Computed values

CsKLiSb (space group R3m, no. 160) by PET-OMat-S (machine-learned potential) -> lowest zone-center optical phonon frequency (negative if imaginary) 54.89 1/cm
CoPS (space group Pmn2_1, no. 31) by HSE06 -> mean atomic volume 13.3 Å³/atom
InAl2NP2 (space group I-4m2), +2.25% shear strain between [100] and [001] by mTASK -> calculated energy band gap 1.20 eV
Ta3C2S (space group P6_3/mmc, no. 194) by MACE-MPA-0 (machine-learned potential) -> ΔHf -0.71 eV/atom
Pd7Li (space group Fm-3m, no. 225) by PET-MAD-S 1.6 (machine-learned potential) -> lowest zone-center optical phonon frequency (negative if imaginary) 78.92 1/cm
Pd3Ge (space group Pm-3m, no. 221) by HSE06 -> calculated energy band gap 0.00 eV
Ta6CN2 (space group P-31m, no. 162) by MS-PBEl -> density of electronic states g(E) within roughly 0.2 eV on either side of the Fermi level 0.315 states/eV per atom
HfRuI6 (space group P-31m, no. 162) by HSE06+D3 -> mean atomic volume 37.9 Å³/atom
LaYAl2 (space group Amm2, no. 38) by HSE06 (remark: doubtful: it includes the strain energy of another functional's geometry) -> ΔHf -0.48 eV/atom
KN3 (space group R-3m, no. 166) by r2SCAN -> lowest zone-center optical phonon frequency (negative if imaginary) 123.6 1/cm, mean electronic dielectric constant ε∞ 2.141, orientationally averaged refractive index in the long-wavelength limit 1.463, extraordinary minus ordinary refractive index 0.358; vs expt.: KN3 (I4/mcm): electronic permittivity = 2.3, size of the birefringence = 0.14 (at 589 nm, approximate value)
RhCu2Zn4 (space group I4/mmm, no. 139), on the lattice of RhPt2Zn4 by AM05 -> density of electronic states g(E) within roughly 0.2 eV on either side of the Fermi level 0.305 states/eV per atom
In3B4P6As (space group R3m, no. 160) by r2SCAN -> mean atomic volume 17.5 Å³/atom
CuAgHgSnS4 (space group I-4, no. 82), +0.75% biaxial strain in the (001) plane by PET-MAD-S 1.6 (machine-learned potential) -> strain energy 0.408 meV atom⁻¹, average of the two in-plane principal stresses (tension taken as positive) 0.381 GPa
Nb4Mo (space group I4/m, no. 87) by HSEsol (remark: without LO-TO splitting) -> highest-frequency Γ mode without LO–TO splitting 230 1/cm
CsRbNaAlH6 (space group F-43m, no. 216), +1% biaxial strain in the (001) plane by r2SCAN -> mean atomic volume 15.2 Å³/atom
AlBrI2 (space group Cm) by LDA -> mean atomic volume 34.7 Å³/atom